Calculated properties

Calculations on Ca2OsO6 (P-3, #147) with DFT-r2SCAN (remark: doubtful: two programs disagree under PBEsol) yield a theoretical direct band gap of 1.353 eV.

With r²SCAN+D4, we obtain for GaAlAs2 (Pmm2) (on the lattice of GaAlP2) a theoretical direct band gap of 1.478 eV.

With N12, we obtain for LiNbOsSn (F-43m, #216) a theoretical direct band gap of 1.344 eV.

Calculations on CsPbBr3 (R-3c) (+3% biaxial strain in the (0001) plane) with GW (G0W0@r²SCAN) yield a theoretical direct band gap of 3.378 eV.